compound; method; remark; lattice thermal conductivity at 300 K [W/(m·K)]
melt-quenched amorphous Fe83B17; DFT-r2SCAN; "a learned potential made the glass; this method failed its lab check"; 0.98
melt-quenched amorphous Fe85B5Co5P5; DFT-r2SCAN; "a learned potential made the glass; some cells are partly ordered; this method failed its lab check"; 0.96
melt-quenched amorphous Zr66.7Co33.3; DFT-r2SCAN; "a learned potential made the glass; this method failed its lab check"; 0.63
melt-quenched amorphous Fe53Co36Nb11; DFT-r2SCAN; "a learned potential made the glass; some cells are partly ordered; this method failed its lab check"; 0.90